Compound & Symmetry & Case & Theory & Remark & Result \\
\hline
Sc3In2GaN6 & P2/m & - & r²SCAN & doubtful & hole eff. mass (directional harmonic avg.) 0.564 m0 \\
Al2 As1 Ga1 Sb2 & Imm2, No. 44 & - & rSCAN & - & hole eff. mass (directional harmonic avg.) 0.159 m0 \\
ordered AlTe$_{0.5}$Se$_{0.5}$ & R3m, No. 160 & 2D sheet, 2-layer slab & r2SCAN+rVV10 & - & hole eff. mass (directional harmonic avg.) 0.235 m0 \\
Bi2 Ge1 S2 Te2 & R3m, No. 160 & - & GGA-PBE & - & hole eff. mass (directional harmonic avg.) 0.576 m0 \\
Cd1 Hg1 S3 Zn1 & Cm, No. 8 & - & GGA-PBE & - & hole eff. mass (directional harmonic avg.) 0.216 m0; Hill shear modulus 20.73 GPa; isotropic Young's modulus in the Voigt–Reuss–Hill (VRH) scheme 55.46 GPa; isotropic Poisson ratio (VRH) 0.338; aggregate compressional wave velocity V$_{P}$ 3.950 km/s \\
Ag4 S4 Ti1 & I$\bar{4}$2m, No. 121 & - & GGA-PBE & - & hole eff. mass (directional harmonic avg.) 1.280 m0 \\
Al1 In1 O3 & R32, No. 155 & - & GGA-PBEsol & doubtful & hole eff. mass (directional harmonic avg.) 1.803 m0 \\
tetragonal copper monoiodide & - & 2D sheet, 3-layer slab & LDA & - & hole eff. mass (directional harmonic avg.) 0.508 m0 \\